At the ωB97X-D3(BJ) level, the reactant complex of the gas-phase protolysis HfCl2F2 + HF → HfClF3 + HCl (singlet) shows a hafnium–chlorine distance for the bond that the reaction cleaves of 2.39 angstrom, a Mayer bond index of the Hf-Cl bond that the reaction cleaves of 0.93, a hydrogen–fluorine distance for the bond that the reaction cleaves of 0.95 angstrom, a Mayer bond index of the H-F bond that the reaction cleaves of 0.89, a Hf–F distance (bond formed in the reaction) of 2.44 angstrom and a Hf-F Mayer bond order (bond formed by the reaction) of 0.21.